{"compound": "Ga8Al8GeSi3Sb8Te4", "space_group": "P222", "method": "r²SCAN+rVV10", "hydrogenic donor binding energy [meV]": 13.7, "donor Bohr radius [Å]": 39.0, "static dielectric constant for point-charge screening": 13.4}
{"compound": "Al6Hg3Ge2SiAs12", "space_group": "I222", "method": "r²SCAN+rVV10", "hydrogenic donor binding energy [meV]": 6.3, "donor Bohr radius [Å]": 80.7, "static dielectric constant for point-charge screening": 14.1}
{"compound": "ScInP2O8", "space_group": "I-4m2", "method": "r2SCAN", "hydrogenic donor binding energy [meV]": 104.63, "donor Bohr radius [Å]": 6.9, "static dielectric constant for point-charge screening": 10.1}
{"compound": "CuYTe2", "space_group": "P3m1", "method": "r²SCAN+rVV10", "hydrogenic donor binding energy [meV]": 35.3, "donor Bohr radius [Å]": 12.0, "static dielectric constant for point-charge screening": 16.5}
{"compound": "Hg3Ga2S6", "space_group": "P21", "method": "r2SCAN", "hydrogenic donor binding energy [meV]": 14.2, "donor Bohr radius [Å]": 34.9, "static dielectric constant for point-charge screening": 14.6}
{"compound": "MgHg3S4", "space_group": "I-42m", "method": "r2SCAN", "hydrogenic donor binding energy [meV]": 5.6, "donor Bohr radius [Å]": 76.3, "static dielectric constant for point-charge screening": 16.8}
{"compound": "BaMgSe2", "space_group": "Pnma", "method": "r2SCAN", "hydrogenic donor binding energy [meV]": 78.02, "donor Bohr radius [Å]": 8.6, "static dielectric constant for point-charge screening": 11.2}
{"compound": "Pb4O2(SO4)(OH)2", "space_group": "P-1", "method": "r²SCAN+rVV10", "hydrogenic donor binding energy [meV]": 103.74, "donor Bohr radius [Å]": 5.1, "static dielectric constant for point-charge screening": 15.3}
{"compound": "Ca7Mg2Te4Se5", "space_group": "P-3m1", "method": "r2SCAN", "hydrogenic donor binding energy [meV]": 58.1, "donor Bohr radius [Å]": 9.6, "static dielectric constant for point-charge screening": 12.8}
{"compound": "AcYSe3", "space_group": "Cmcm", "method": "r²SCAN+rVV10", "hydrogenic donor binding energy [meV]": 32.2, "donor Bohr radius [Å]": 13.3, "static dielectric constant for point-charge screening": 16.9}
{"compound": "HfGeO4", "space_group": "P21/c", "method": "r2SCAN", "hydrogenic donor binding energy [meV]": 36.7, "donor Bohr radius [Å]": 12.1, "static dielectric constant for point-charge screening": 16.0}
{"compound": "Al2CaC2", "space_group": "P-3m1", "method": "r2SCAN", "hydrogenic donor binding energy [meV]": 27.5, "donor Bohr radius [Å]": 14.3, "static dielectric constant for point-charge screening": 17.2}
{"compound": "Ga15Si2N15", "space_group": "R3m", "method": "r2SCAN", "hydrogenic donor binding energy [meV]": 21.3, "donor Bohr radius [Å]": 30.7, "static dielectric constant for point-charge screening": 11.0}
{"compound": "In4Sr7BaO12Cl4", "space_group": "Cm", "method": "r²SCAN+rVV10", "hydrogenic donor binding energy [meV]": 39.19, "donor Bohr radius [Å]": 12.8, "static dielectric constant for point-charge screening": 14.5}
{"compound": "ZnCuLuSe3", "space_group": "R3m", "method": "r2SCAN", "hydrogenic donor binding energy [meV]": 72.9, "donor Bohr radius [Å]": 7.4, "static dielectric constant for point-charge screening": 13.1}
{"compound": "CaMg2Zr3N6", "space_group": "R3m", "method": "r2SCAN", "hydrogenic donor binding energy [meV]": 47.9, "donor Bohr radius [Å]": 5.0, "static dielectric constant for point-charge screening": 30.3}
{"compound": "Ca2SrGeS4", "space_group": "Pm", "method": "r2SCAN", "hydrogenic donor binding energy [meV]": 33.2, "donor Bohr radius [Å]": 16.9, "static dielectric constant for point-charge screening": 12.6}
{"compound": "Al2HgGeAs4", "space_group": "I-42m", "method": "r²SCAN+rVV10", "hydrogenic donor binding energy [meV]": 5.0, "donor Bohr radius [Å]": 98.7, "static dielectric constant for point-charge screening": 14.4}
{"compound": "Tl2TeO4", "space_group": "P42/mbc", "method": "r2SCAN", "hydrogenic donor binding energy [meV]": 47.5, "donor Bohr radius [Å]": 12.8, "static dielectric constant for point-charge screening": 12.1}
{"compound": "Bi3AsO6", "space_group": "P21", "method": "r2SCAN", "hydrogenic donor binding energy [meV]": 8.8, "donor Bohr radius [Å]": 27.1, "static dielectric constant for point-charge screening": 30.4}
{"compound": "MgIn10Se10S6", "space_group": "R3m", "method": "r2SCAN", "hydrogenic donor binding energy [meV]": 6.7, "donor Bohr radius [Å]": 75.8, "static dielectric constant for point-charge screening": 14.2}
{"compound": "GaZnCdAsS2", "space_group": "P3m1", "method": "r2SCAN", "hydrogenic donor binding energy [meV]": 14.6, "donor Bohr radius [Å]": 45.9, "static dielectric constant for point-charge screening": 10.7}
{"compound": "K2GaAlTe4", "space_group": "I-42m", "method": "r²SCAN+rVV10", "hydrogenic donor binding energy [meV]": 58.6, "donor Bohr radius [Å]": 13.5, "static dielectric constant for point-charge screening": 9.2}
{"compound": "CaIn2S4", "space_group": "Pnma", "method": "r²SCAN+rVV10", "hydrogenic donor binding energy [meV]": 41.7, "donor Bohr radius [Å]": 17.1, "static dielectric constant for point-charge screening": 10.1}